Computed values

crystal; space group; case; theory; remark; result
Ru2Si; Pnma; 0.2 at.% excess Si; PBEsol + transition-state theory with r²SCAN vibrations; "the same calculation in r2SCAN missed its lab check on diffusion in compounds; a lower path may exist"; "Arrhenius activation energy at 300 °C of the net-transport (not tracer) diffusivity of Ru (along a) 2.69 eV; log10 of the net-transport (not tracer) diffusivity of Ru in cm²/s at 100 °C (along a) -40.9; log10 of the net-transport (not tracer) diffusivity of Ru in cm²/s at 300 °C (along a) -28.2; log10 of the net-transport (not tracer) diffusivity of Ru in cm²/s at 400 °C (along a) -24.7"
dried amorphous SiO2, with strained, exposed Si and 1.4 free OH per nm²; -; Ru atom (bonded to H and 10 C) of intact adsorbed (2,4-dimethylpentadienyl)(ethylcyclopentadienyl)ruthenium, coverage 0.69 per nm²; HSE06 ΔSCF on r²SCAN+rVV10 geometries; "not checked against measurements; one small patch, and a learned potential made the glass; the surface is metastable, as it has a lower form; less sure for a transition metal in a compound"; core-level Ru 3d5/2 binding-energy shift (relative to Ru bonded to 10 C in gaseous Ru(EtCp)(dmpd)) 2.04 eV
Ru(0001)-(2×2) with 0.25 ML of O in hcp sites; -; "surface Ru atom (bonded to O and 9 Ru, and to Ti of the adsorbate; 1.2 Å below the adsorbate-free surface's top heavy atom) beside reacted TiI4 (split into ITi (on O and Ru) and 3 × I (on Ru)), coverage 0.99 × 10¹⁴ cm⁻²"; r²SCAN+rVV10; other products may be lower; "bond length Ru-O 2.11 Å; shortest bond length Ru-Ru 2.58 Å; longest bond length Ru-Ru 2.74 Å; bond length Ru-Ti (to the adsorbate) 2.59 Å"
gaseous TiOF2; -; name: difluorooxotitanium; ωB97M-V//ωB97X-D3(BJ); "not checked against measurements; unsure, as CCSD(T) disagrees"; vertical ionization energy 12.39 eV
diamond cubic Si; Fd-3m; interstitial Os, in its lowest form at each charge; r²SCAN; -; "relaxation volume (charge -1, Fermi level at the valence band top) -1.7 Å³; relaxation volume (charge -1, Fermi level at the conduction band bottom) 1.1 Å³; slope of the formation energy with tensile biaxial strain in the (001) plane (charge -1, Fermi level at the valence band top, minimum over orientations) 13 meV/%; slope of the formation energy with tensile biaxial strain in the (001) plane (charge -1, Fermi level at the valence band top, maximum over orientations) 13 meV/%; slope of the formation energy with tensile strain under uniaxial stress along [110] (charge -1, Fermi level at the valence band top, minimum over orientations) 6 meV/%; slope of the formation energy with tensile strain under uniaxial stress along [110] (charge -1, Fermi level at the valence band top, maximum over orientations) 6 meV/%"
isolated system of two neutral nickel atoms; -; lowest-energy electronic solution found; scalar-relativistic r²SCAN; -; "highest occupied orbital energy (1.2 Å apart) -3.92 eV; highest occupied orbital energy (1.3 Å apart) -3.45 eV; highest occupied orbital energy (1.4 Å apart) -3.24 eV; highest occupied orbital energy (1.5 Å apart) -3.38 eV; highest occupied orbital energy (1.6 Å apart) -3.57 eV; highest occupied orbital energy (1.8 Å apart) -3.75 eV"
Ir; Fm-3m; Mn on Ir's site at the coherent twin boundary on (111); RPBE on r²SCAN geometries; not checked against measurements; segregation energy (on the site nearest the fault plane, negative if bound) -0.087 eV
H_i in a-In-Ga-Zn-O (In:Ga:Zn = 3:1:1); -; Fermi energy at EC, chemical potential set by ½H2; HSE06 (relaxed in HSE06); "a learned potential made the glass; not checked against measurements"; "standard deviation over samples of the formation energy at the most stable site (charge +1) 0.13 eV; standard deviation over samples of the formation energy at the most stable site (charge -1, counting only the hydride at -1) 0.13 eV"
gas-phase ion-pair formation e⁻ + CF2=CFCH=CH2 → C2F3⁻ + C2H3⁺ + e⁻; -; parent molecule: 1,1,2-trifluoro-1,3-butadiene; CCSD(T)//ωB97X-D3(BJ); not checked against measurements; thermochemical threshold energy at 0 K 11.57 eV
clean GaAs(111)B-2×2; -; reaction Ga(CH3)3(g) → Ga(CH3)2* + CH3* (dissociative adsorption) at two atoms of one trimer (bare As and bare As), 1.66 nm² cell; r²SCAN+rVV10; -; "zero-point correction to the activation barrier (from the adsorbed state) 0.00 eV; zero-point correction to the transition-state energy (relative to the separated reactants) 0.04 eV; zero-point correction to the adsorption energy before reaction 0.04 eV"
the reaction Mo(CH3C(CH2)(CH3)N)* → Mo* + CH3C(CH2)(CH3)N* on Si-terminated Mo5Si3(110); -; -; harmonic transition-state theory on RPBE//rev-vdW-DF2; -; "log10 of the forward rate constant in s⁻¹ (200 °C) 1.9; log10 of the forward rate constant in s⁻¹ (300 °C) 3.7; log10 of the forward rate constant in s⁻¹ (400 °C) 4.9; log10 of the backward rate constant in s⁻¹ (300 °C, per site at unit coverages) 8.8"
tetragonal TiBaO3; P4mm; C interstitial defect (C_{i}), under the most favourable growth conditions for the dopant, Δμ_C = 0 eV relative to the elemental phase; r²SCAN with HSE06 band edges; "the perfect host is probably unstable at 0 K; a lower state may be missing; not checked against measurements"; "formation energy with Fermi level at valence band top (charge -2) 11.42 eV; formation energy with Fermi level in mid gap 1.12 eV"
amorphous InGaZnO4 of low density (5.53 g/cm³); -; "In atom (neighbours O at 2.10, 2.17, 2.17, 2.23, 2.26 and 2.32 Å; nearest metal Zn at 3.03 Å; 4.86 Å from the defect) at an O vacancy (charge +1; the missing O was bonded to 2 In and 1 Zn; nearest metals In at 2.1 Å, In at 2.1 Å, Zn at 2.7 Å, Zn at 3.6 Å and Zn at 3.7 Å)"; HSE06 on r²SCAN geometries; "a learned potential made the glass; it may ionize in a larger cell; this form is never the stable one in HSE06"; "net s spin on the atom (in its PAW sphere) 0.007 electrons; net p spin on the atom (in its PAW sphere) 0.004 electrons; net d spin on the atom (in its PAW sphere) 0.001 electrons"
amorphous Ga-Zn oxide (Ga:Zn = 1:2); -; 84 O atoms, defect-free, quenched sample 2; r²SCAN; "not checked against measurements; a learned potential made the glass"; "mean initial-state O 1s binding-energy shift (of the 12 bonded to 2 Ga and 1 Zn, relative to the mean of all) 0.15 eV; mean initial-state O 1s binding-energy shift (of the 9 bonded to 2 Ga and 2 Zn, relative to the mean of all) 0.49 eV; mean initial-state O 1s binding-energy shift (of the 26 bonded to 1 Ga and 2 Zn, relative to the mean of all) -0.33 eV; mean initial-state O 1s binding-energy shift (of the 22 bonded to 1 Ga and 3 Zn, relative to the mean of all) 0.14 eV; mean initial-state O 1s binding-energy shift (of the 12 bonded to 4 Zn, relative to the mean of all) -0.08 eV"
zincite (ZnO); -; Sb replacing Zn (SbZn), charge +1, atom: Sb with 4 O at 2.04 to 2.13 Å, part of the defect; PBEsol ΔSCF on r²SCAN geometries; "such values missed their lab check, which had only other elements; less sure, as charge may have moved towards the hole"; core-level Sb 3d binding-energy shift (relative to Sb on Zn's site at charge +3) -1.63 eV
hexagonal GaN; -; Ga vacancy defect next to O replacing N (VGa–ON), charge state -1, total spin 1/2, approximate point group C1; PBEsol on HSE06 geometries; -; "net spin on all the Ga atoms 0.01 electrons; net spin on all the N atoms 0.99 electrons; net spin on all the O atoms 0.00 electrons"
the aqueous cleavage of the Si-N bond of SiF3-NH2 (a cluster model of silicon nitride) by acid hydrolysis with H3O⁺; -; 3 further explicit waters, etchant at 1 mol/L, associative path; PBE0-D3(BJ)/SMD//B3LYP-D4; "this method missed its lab check; in ωB97M-V/SMD it lies below a neighboring minimum, so is no barrier from that side; probably too high, as the hydronium must stay beside the bond"; Gibbs energy of the second transition state relative to the separated reactants (H transfer, 25 °C) 28.1 kJ/mol
IrO2⁻ formation by electron attachment to gas-phase IrO3 with loss of a neutral oxygen atom; -; -; B2GP-PLYP-D3(BJ)//ωB97X-D3(BJ); "not checked against measurements; spin-contaminated"; thermochemical threshold energy at 0 K 0.18 eV
NH2NH(ads) on Mo(110) precovered with cyclopentadienyl (Cp) groups at 1.7 per nm²; -; 1.75 nm² of surface per periodic cell; rev-vdW-DF2; -; "shortest bond from adsorbate N to surface Mo 2.17 Å; N-H bond length within the adsorbate 1.03 Å; N-N bond length within the adsorbate 1.46 Å"
intermediate in the aqueous cleavage of the Ge-F bond of [GeF4-F]⁻ by water (helped by HF); -; "3 further explicit waters, etchant at 1 mol/L, associative path; at this point: adduct"; B3LYP-D4/C-PCM; -; "Ge-F distance (bond to the leaving group) 1.850 Å; Ge-O distance (new bond) 1.970 Å; angle between the new bond and the bond to the leaving group 89 degrees"
Σ99 (771)[1-10] symmetric tilt grain boundary in fcc Rh; -; -; r²SCAN; a lower structure may exist; shortest Rh-Rh distance 2.44 Å
SeF4⁻ formation by electron attachment to gas-phase SeF5 with loss of a neutral fluorine atom; -; -; ωB97M-V//ωB97X-D3(BJ); not checked against measurements; thermochemical threshold energy at 0 K -1.05 eV
clean Cu(111) surface; -; full inhibitor layer of 1,3-diisopropylimidazol-2-ylidene (bound by IiPr → IiPr*), 1.48 nm² surface unit cell, packing density 1.3 molecules/nm²; transition-state theory on rev-vdW-DF2//r²SCAN+rVV10; r2SCAN+rVV10 missed its lab check on layers' densities and losses; "log10 of the rate constant of molecular desorption in s⁻¹ (150 °C) -3.1; log10 of the rate constant of molecular desorption in s⁻¹ (250 °C) 0.9; log10 of the rate constant of molecular desorption in s⁻¹ (350 °C) 3.6; log10 of the rate constant of molecular desorption in s⁻¹ (450 °C) 5.6"
amorphous In-Ga-Zn oxide (In:Ga:Zn = 1:3:2); -; "O atom (bonded to 2 Ga and 1 Zn; 3.35 Å from the defect) at an O vacancy holding two H (charge +2; as one H on metal and a hydroxyl; the missing O was bonded to 1 Ga and 3 Zn; nearest metals Ga at 1.7 Å, Zn at 2.1 Å, Zn at 2.2 Å, Zn at 2.7 Å and Ga at 3.0 Å)"; HSE06 on r²SCAN geometries; "such values missed their lab check; a learned potential made the glass; includes a lasting rearrangement of the glass"; quadrupole coupling C_Q of ¹⁷O 5.54 MHz
a-HfO2 with an OH site density of 6.7 sites/nm²; -; "reaction C4H12NSi* + H2O → C4H13NOSi + H* at a full inhibitor layer of bis(dimethylamino)dimethylsilane (bound by SiMe2(NMe2)2 + H* → SiC4H12N* + C2H7N; 1.7 per nm²), at a gas pressure of 10 Pa, in a 1.19 nm² simulation cell"; transition-state theory on optB88-vdW//r²SCAN+rVV10; "r2SCAN+rVV10 missed its lab check on layers' densities and losses; one patch of a glass that a learned potential made; the saddle covers only part of the step; with estimated vibrations"; "log10 of the net rate per site in s⁻¹, ignoring competing reactions (150 °C) -10.1; log10 of the net rate per site in s⁻¹, ignoring competing reactions (250 °C) -8.1; log10 of the net rate per site in s⁻¹, ignoring competing reactions (350 °C) -6.7; log10 of the net rate per site in s⁻¹, ignoring competing reactions (450 °C) -5.6"
O vacancy in the vicinity of the a-InGaZnO4/a-SiO2 interface; -; site with 2 In and 1 Si neighbors in amorphous SiO2, 0.1 Å away from interface 2; r²SCAN; "one site in one model; a nearby site is lower; a lower state of another sort isn't counted; the same calculation in HSE06 missed its lab check"; transition level above valence band of amorphous InGaZnO4 (+2/0) 1.00 eV
alpha-Al2O3; -; Au replacing Al (AuAl), charge state +2, free-carrier scattering neglected, directionally averaged; HSE06 (partly with r²SCAN force constants) + T-matrix and Boltzmann transport; "the same calculation in r2SCAN missed its lab check on dopants that give free carriers; the defect's scattering is probably a little low; may not be converged in the phonon mesh"; "threshold defect concentration (lowering the lattice thermal conductivity at 300 K by 10%) 1.4e+19 cm⁻³; threshold defect concentration (lowering the lattice thermal conductivity at 300 K by 50%) 2.2e+20 cm⁻³"
AlH(CH2)(CH3) + H2O abstraction channel of the gas-phase AlH(CH3)2 + OH reaction; -; -; PBE0-D3(BJ)//ωB97X-D3(BJ); -; reaction enthalpy at 298 K -79.0 kJ/mol
formation of Ti(SiBrF2)Br3 from TiBr4 and SiF2 via gas-phase insertion; -; -; PBE0-D3(BJ)//ωB97X-D3(BJ); the same calculation in ωB97M-V missed its lab check on transition metals' reaction enthalpies; reaction enthalpy at 298 K -73.9 kJ/mol
gas-phase formation of Ir(SiH3)(CO)3 and HCl from IrCl(CO)3 and SiH4 by silylation; -; -; transition-state theory with Eckart tunneling on ωB97M-V//ωB97X-D3(BJ); not checked against measurements; "log10 of the reaction probability per collision (100 °C, high-pressure limit) -13.2; log10 of the reaction probability per collision (200 °C, high-pressure limit) -11.2; log10 of the reaction probability per collision (300 °C, high-pressure limit) -9.9; log10 of the reaction probability per collision (400 °C, high-pressure limit) -9.0"
hydroxylated monoclinic ZrO2(-111) with 4.5 bridging OH nm⁻²; -; reaction O-H* + Ru(dmbd)(CO)3 → O-Ru(CO)3(dmbd·H)* (Ru(dmbd)(CO)3 = tricarbonyl(2,3-dimethylbutadiene)ruthenium), cell footprint 1.33 nm²; optB88-vdW//r²SCAN+rVV10; not checked against measurements; reaction energy (from the separated reactants to the adsorbed products, with the surface annealed) -0.60 eV
wurtzite AlN; P6_3mc; Mo replacing Al (MoAl), defect charge of +3; r²SCAN + T-matrix; "not checked against measurements; the defect's scattering is probably a little low; a weak resonance can come from the cell's size"; resonant phonon-scattering frequency 4.5 THz